First-principles data

formula & system & theory & remark & reorganisation energy λ for q = +2, starting at the q = +1 equilibrium geometry [eV] & S$_{HR}$ in charge state +2, from the geometry of charge state +1 & effective phonon energy ħΩ in charge state +2, along the +2/+1 configuration coordinate [meV] & reorganisation energy λ for q = +1, starting at the q = +2 equilibrium geometry [eV] & S$_{HR}$ in charge state +1, from the geometry of charge state +2 & effective phonon energy ħΩ in charge state +1, along the +2/+1 configuration coordinate [meV] \\
\hline
monoclinic HfO$_2$ & vacancy-F pair (VO–FO), O sites: CN = 4 to Hf, d$_{avg}$ = 2.20 Å, and CN = 3 to Hf, d$_{avg}$ = 2.08 Å, M = 1 μB (q = +2), 0 μB (q = +1), metastable at q = +2 & DD-r2SCAN & the pair isn't bound at some charges; such values missed their lab check & 1.02 & 31 & 27 & 1.03 & 30 & 28 \\